DFT results

compound	symmetry	system	functional	result
Sc5Si3	P63/mcm	Sn substituting for Sc (15-fold site), 1 in 20	PET-OMAD-S (machine-learned potential)	energy of substitution 1.08 eV
Pt3In(100) surface	I4/mmm, No. 139	slab thickness = 6.1 Å	LDA	surface energy 2.01 J/m^2
TiPt3(100) surface	I4/mmm, No. 139	slab thickness = 3.9 Å	MEAM (force field)	surface energy 2.80 J/m^2
TiVGe(001) surface	I4/mmm, No. 139	slab thickness = 13.8 Å	LDA	N(E) within ~0.2 eV of E_F 0.835 states/eV per atom